Simulation summary

Q: What does Boltzmann transport at a constant relaxation time (r2SCAN's bands fitted to HSE06's, with spin-orbit coupling) give for Sr$_{2}$GaNbO$_{6}$ [I4/m, No. 87] (temperature: 600, bands: hse06, doping: 21)?
A: The Seebeck coefficient with 10²¹ electrons per cm³ at 600 K from the bands alone is -201 μV/K, the conductivity mass with 10²¹ electrons per cm³ at 600 K is 2.28 mₑ, the complexity factor with 10²¹ electrons per cm³ at 600 K is 3.1, the peak power factor with electrons at 600 K for 10 fs is 50.2 μW/(cm K²), the peak power factor with electrons at 600 K for 10 fs along the best axis is 56.6 μW/(cm K²) and the ratio of the best axis's peak power factor with electrons at 600 K to the worst axis's at that doping is 1.2.

Q: What does Boltzmann transport at a constant relaxation time (r2SCAN's bands fitted to HSE06's, with spin-orbit coupling) give for Mg2RuH4 [Cmcm] (temperature: 600, bands: hse06, doping: 21)?
A: The Seebeck coefficient with 10²¹ electrons per cm³ at 600 K from the bands alone is -80 μV/K, the conductivity mass with 10²¹ electrons per cm³ at 600 K is 0.84 mₑ, the complexity factor with 10²¹ electrons per cm³ at 600 K is 2.1, the peak power factor with electrons at 600 K for 10 fs is 23.8 μW/(cm K²), the peak power factor with electrons at 600 K for 10 fs along the best axis is 28.8 μW/(cm K²) and the ratio of the best axis's peak power factor with electrons at 600 K to the worst axis's at that doping is 1.4.

Task: estimate the a constant relaxation time in r2SCAN with spin-orbit coupling result for TiSe3 [Pmmn] (temperature: 600, doping: 21).
Answer: Seebeck coefficient with 10²¹ electrons per cm³ at 600 K from the bands alone -143 μV/K and Seebeck coefficient with 10²¹ holes per cm³ at 600 K from the bands alone 77 μV/K

Q: What does Boltzmann transport at a constant relaxation time (r2SCAN's bands fitted to HSE06's, with spin-orbit coupling) give for Rb$_{2}$Pd$_{3}$S$_{4}$ [Fmmm, No. 69] (temperature: 600, bands: hse06, doping: 21)?
A: The Seebeck coefficient with 10²¹ electrons per cm³ at 600 K from the bands alone is -124 μV/K, the conductivity mass with 10²¹ electrons per cm³ at 600 K is 1.24 mₑ, the complexity factor with 10²¹ electrons per cm³ at 600 K is 2.6, the peak power factor with electrons at 600 K for 10 fs is 38.8 μW/(cm K²), the peak power factor with electrons at 600 K for 10 fs along the best axis is 42.6 μW/(cm K²) and the ratio of the best axis's peak power factor with electrons at 600 K to the worst axis's at that doping is 1.2.

Task: estimate the a constant relaxation time in r2SCAN with spin-orbit coupling result for RbCuH$_{2}$ [C2/c, No. 15] (temperature: 600, doping: 21).
Answer: Seebeck coefficient with 10²¹ electrons per cm³ at 600 K from the bands alone -43 μV/K and Seebeck coefficient with 10²¹ holes per cm³ at 600 K from the bands alone 167 μV/K

Q: What does Boltzmann transport at a constant relaxation time (r2SCAN's bands fitted to HSE06's, with spin-orbit coupling) give for Sr$_{2}$AlVO$_{6}$ [Fm$\bar{3}$m, No. 225] (temperature: 600, bands: hse06, doping: 21)?
A: The Seebeck coefficient with 10²¹ electrons per cm³ at 600 K from the bands alone is -190 μV/K, the conductivity mass with 10²¹ electrons per cm³ at 600 K is 1.67 mₑ, the complexity factor with 10²¹ electrons per cm³ at 600 K is 4.3, the peak power factor with electrons at 600 K for 10 fs is 61.1 μW/(cm K²), the peak power factor with electrons at 600 K for 10 fs along the best axis is 61.1 μW/(cm K²) and the ratio of the best axis's peak power factor with electrons at 600 K to the worst axis's at that doping is 1.0.

Task: estimate the a constant relaxation time in r2SCAN with spin-orbit coupling result for α-palladium(II) chloride (temperature: 600, doping: 21).
Answer: Seebeck coefficient with 10²¹ electrons per cm³ at 600 K from the bands alone -145 μV/K and Seebeck coefficient with 10²¹ holes per cm³ at 600 K from the bands alone 225 μV/K